DFT results

compound & symmetry & method & result \\
\hline
Hf$_{2}$NiN & Cmcm & r²SCAN & unscreened free-carrier plasma energy ħω_p 3.98 eV; lowest bare plasma energy over all polarisations 3.51 eV; ħω of the lowest plasmon 16.36 eV; solar absorptance α$_{s}$ (opaque) 47 %; visible light transmittance of a 10 nm film 31 %; spectral width of the hyperbolic regime 0.00 eV \\
YAgZn2 & Cmcm & r²SCAN & ρλ along the worst axis 16.4 ×10⁻¹⁶ Ω m² \\
Fe$_{2}$NiB & I$\bar{4}$ & r²SCAN & ⟨q$_{Bader}$⟩(Fe) 0.43 e; ⟨q$_{Bader}$⟩(Ni) -0.15 e; ⟨q$_{Bader}$⟩(B) -0.70 e \\
SrY$_{2}$PtO$_{5}$ & P4/mbm & r²SCAN & bulk modulus K 147 GPa \\